DFT results

formula  space group  system  functional  remark  result
layered lithium niobite  -  +1% biaxial strain parallel to (10-10)  HISS  -  lowest zone-center optical phonon frequency (negative if imaginary) 64.56 cm^-1
Zn2MgAsClI2  Pm  -  PBEsol  -  heat of formation -0.78 eV/atom
GaPt2Sc  P63/mmc  -  WC  doubtful: it includes the strain energy of another functional's geometry  heat of formation -1.03 eV/atom
SnPbAgNaCl6  R3  -  N12-SX  -  calculated energy gap 4.23 eV
GaMoZrHf  P4mm  -  HISS  -  density of states N(E) averaged over approximately E_F ± 0.2 eV 0.435 states/eV per atom; Fermi-surface average of v_F 5.131 10⁵ m/s
MgZrAg  P4/nmm  -  AM05  -  average volume per atom 19.8 Å3/atom
AlCuAuZr  F-43m  -  HSE06  -  lowest zone-center optical phonon frequency (negative if imaginary) 105.3 cm^-1
SnAlSeS  Ima2  -  MACE-MPA-0 (machine-learned potential)  -  average volume per atom 25.2 Å3/atom